Simulation summary

crystal, system, functional, remark, result
the gas-phase dissociative ionization e⁻ + NbCl4 → NbCl3 + Cl⁺ + 2 e⁻, -, r2SCAN-D4//ωB97X-D3(BJ), not checked against measurements, reaction threshold energy from thermochemistry at 0 K 17.28 eV
otherwise hydrogen-covered silicon (110) surface, "reaction SiH2Cl2(g) → SiH2Cl* + Cl* (dissociative adsorption) at two top atoms that surface each other across a trough (bare Si and bare Si), 1.25 nm² supercell", transition-state theory on RPBE//r2SCAN+rVV10, r2SCAN+rVV10 missed its lab check on barriers; a lower path may exist, "lg(r/s⁻¹) per free surface site, gas → TS, 1 Torr, 400 °C -3.5; lg(r/s⁻¹) per free surface site, gas → TS, 1 Torr, 600 °C -2.3; lg(r/s⁻¹) per free surface site, gas → TS, 1 Torr, 800 °C -1.5; lg(r/s⁻¹) per free surface site, gas → TS, 1 Torr, 1000 °C -0.9"